## HgLiRbSe₂ (I4̄m2)
PBEsol results
lowest optical phonon at the zone centre (negative if imaginary): 49.94 cm⁻¹

## β-quartz SiO₂
PBEsol results
lowest optical phonon at the zone centre (negative if imaginary): -65.13 cm⁻¹
mean electronic relative permittivity: 2.370
long-wavelength refractive index (mean over directions): 1.540
birefringence (extraordinary less ordinary index): 0.006
experiment: refractive index 1.54 (high (β) quartz, at 589 nm, average over directions, high-temperature form), size of the birefringence 0.007 (high quartz, at 589 nm); SiO2 (amorphous): electronic permittivity 2.1